Simulation summary

formula & space group & method & theoretical k-mesh bandgap (can be wider than the actual bandgap, values under 0.1 eV given as 0) [eV] \\
\hline
orthorhombic ScCoF5 & #63 & PBE+U & 3.33 \\
Ca4Ni2O7 & Cmce & PBE+U & 0.53 \\